Calculated properties

## NiSeS (Imma)
DFT-r2SCAN results
density: 5.05 g/cm³
energy above the convex hull of competing phases: 58 meV atom⁻¹
cohesive energy per atom: 3.70 eV/atom
DOS at the Fermi level: 0.28 per eV per atom

## Zn2Be4SeS5 (Cm)
r²SCAN+rVV10 results
density: 3.45 g/cm³
energy above the convex hull of competing phases: 32 meV atom⁻¹
cohesive energy per atom: 4.18 eV/atom